Computed values

| Formula | Symmetry | Method | Remark | Result |
|---|---|---|---|---|
| Pd2Ag3Au4 | C2/m | r2SCAN meta-GGA | - | orbital-resolved DOS at EF for Pd 4d (eV⁻¹ per Pd atom) 0.27; orbital-resolved DOS at EF for Ag 4d (eV⁻¹ per Ag atom) 0.046; orbital-resolved DOS at EF for Au 5d (eV⁻¹ per Au atom) 0.079 |
| Y2MnGe2 | C2/m | r2SCAN meta-GGA | - | C44 69.2 GPa; C55 58.1 GPa; C66 73.3 GPa; C15 -7.9 GPa; C25 -0.2 GPa; C35 2.2 GPa |
| Na2NiVF7 | Imma | r²SCAN+U | - | C44 41.5 GPa; C55 29.7 GPa; C66 37.4 GPa |
| La2YScSe6 | P21/c | r²SCAN+rVV10 | - | convex hull distance ΔE_hull 15 meV atom⁻¹; cohesive energy per atom 5.55 eV atom⁻¹; calculated density 5.48 g/cm³ |
| Y4Mg5 | I4/mmm | r2SCAN meta-GGA | - | magnetic moment per atom 0.11 Bohr magnetons per atom |
| Ta5Ru3 | Cmmm | r2SCAN meta-GGA | - | average Bader volume of Ta 14.7 Å³; average Bader volume of Ru 18.6 Å³ |
| Co3O5F | Pmn21 | r²SCAN+U | - | G-modulus 109 GPa; Young's modulus of elasticity 274 GPa; ν 0.26; calculated density 5.81 g/cm³; bulk modulus 186 GPa; universal anisotropy factor AU 1.3 |
| Au14GeSb | Amm2 | r2SCAN meta-GGA | - | shortest Au–Ge distance 2.88 angstrom; dNN(Au–Au) 2.91 angstrom; shortest Au–Sb distance 2.92 angstrom |
| ErZrSb | I4/mmm | r2SCAN meta-GGA | - | Sb quadrupolar coupling magnitude 26.1 MHz; max. NQR freq. (Sb) 7.82 MHz |
| La6Mg23Ir | Fm-3m | r2SCAN meta-GGA | - | shortest La–Ir distance 2.89 angstrom; dNN(Mg–Mg) 3.00 angstrom |
| CaPbZn2F8 | I-4 | r2SCAN meta-GGA | - | average volume per atom 13.8 Å^3/atom |
| WCr3B2 | Fmm2 | r2SCAN meta-GGA | - | imaginary dielectric function ε2 (interband only) at 0.5 eV 79; imaginary dielectric function ε2 (interband only) at 0.75 eV 43; imaginary dielectric function ε2 (interband only) at 1 eV 30; imaginary dielectric function ε2 (interband only) at 1.25 eV 28; imaginary dielectric function ε2 (interband only) at 1.5 eV 33; imaginary dielectric function ε2 (interband only) at 2 eV 31 |
| Co2Al9 | P21/c | r2SCAN meta-GGA | - | C11 230 GPa; C12 64.0 GPa; C13 48.2 GPa; C22 231 GPa; C23 62.9 GPa; C33 237 GPa |
| C4H2ClN3O2 | Pna21 | r²SCAN+rVV10 | - | shortest C–H distance 1.08 angstrom; shortest O–N distance 1.22 angstrom; shortest C–N distance 1.33 angstrom; dNN(C–C) 1.38 angstrom; shortest C–Cl distance 1.72 angstrom |
| Ta7Ir | Pm-3 | r2SCAN meta-GGA | - | optical absorption per unit volume of a small spherical particle in water between 400 and 700 nm 11 μm²/μm³; optical absorption per unit volume of a small spherical particle in water between 700 and 1350 nm 3.9 μm²/μm³ |
| BaCu2Ge2 | I4/mmm | r2SCAN meta-GGA | - | Drude plasma frequency 5.20 eV; Fermi velocity vF (rms) 7.44 ×10⁵ m/s; ρλ 14.1 ×10⁻¹⁶ Ω m²; ħω_p,min 4.98 eV; ωp,max 5.60 eV; best-axis ρλ 13.8 ×10⁻¹⁶ Ω m² |
| Ca6RhAu5 | Immm | r2SCAN meta-GGA | - | mean Bader effective charge QB of Ca 1.37 e; mean Bader effective charge QB of Rh -1.52 e; mean Bader effective charge QB of Au -1.34 e |
| Tl2YNpCl8 | P2/m | r²SCAN+U | - | valence band edge splitting ΔEv between spin channels 1.23 eV; energy separation between the spin-up and spin-down conduction band minima 0.27 eV |
| V3C2As | P63/mmc | r2SCAN meta-GGA | - | ρλ along the worst axis 12.8 ×10⁻¹⁶ Ω m²; spin polarization P of the electric current 5 % |
| BiCmO2Cl2 | P4mm | r2SCAN meta-GGA | - | Cm spin moment magnitude (with SOC) 6.24 μ_B |
| Fe2Ru3Ir7 | Fmmm | r2SCAN meta-GGA | - | formation energy -0.05 eV atom⁻¹ |
| Ba2CaAg2S4 | C2/m | r²SCAN+rVV10 | - | G-modulus 28.7 GPa; Young's modulus of elasticity 73.6 GPa; ν 0.28; calculated density 5.02 g/cm³; bulk modulus 56.7 GPa; universal anisotropy factor AU 0.17 |
| Rb3Ir2H9 | P63/mmc | r2SCAN meta-GGA | - | basal-plane hole effective mass 49 m0; mh* along c 17 m0 |
| Sr2InPuO6 | P21/c | r2SCAN meta-GGA | - | Nv at 300 K 1.8e+20 cm⁻³; E(VB) − E(VB−1) in the spin channel of the valence-band maximum 0.00 eV; depth of the opposite-spin valence-band top below the VBM 0.98 eV |
| Rb2Cd2PuTe4 | C2/m | r²SCAN+rVV10 | - | shortest Cd–Te distance 2.80 angstrom; shortest Pu–Te distance 3.22 angstrom; shortest Rb–Te distance 3.74 angstrom |
| PdSn | Pnma | r2SCAN meta-GGA | metallic, and in good metals electrons carry most of the heat | electron thermal conductivity ke at 300 K (WF law) 61 W/(m·K); longitudinal sound velocity vL 4.10 km s⁻¹; transverse elastic wave velocity vt 2.04 km s⁻¹; Debye velocity 2.29 km s⁻¹; Debye temp. 253 K; minimum lattice contribution to the thermal conductivity 0.63 W/(m·K) |
| ordered V3Sn0.5Ge0.5 | Amm2 | r2SCAN meta-GGA | - | mean Bader effective charge QB of V 0.40 e; mean Bader effective charge QB of Sn -1.16 e; mean Bader effective charge QB of Ge -1.27 e |
| Cs3Tl2NpCl9 | P-3m1 | r²SCAN+rVV10 | - | magnetic moment per atom 0.00 Bohr magnetons per atom |
| YHf2P3 | P-3m1 | r2SCAN meta-GGA | - | imaginary dielectric function ε2 (interband only) at 0.5 eV 29; imaginary dielectric function ε2 (interband only) at 0.75 eV 46; imaginary dielectric function ε2 (interband only) at 1 eV 23; imaginary dielectric function ε2 (interband only) at 1.25 eV 12; imaginary dielectric function ε2 (interband only) at 1.5 eV 8.3; imaginary dielectric function ε2 (interband only) at 2 eV 5.9 |
| TaMnPt2 | I4/mmm | r2SCAN meta-GGA | - | volume scaling exponent of the magnetic moment 0.97; bulk modulus 225 GPa |
| Ir2PdZn8 | Cmmm | r2SCAN meta-GGA | - | 450 nm reflectance 51 %; 550 nm reflectance 59 %; 633 nm reflectance 62 %; 650 nm reflectance 63 % |
| Sc3PtCu2 | P-3m1 | r2SCAN meta-GGA | - | average volume per atom 17.2 Å^3/atom |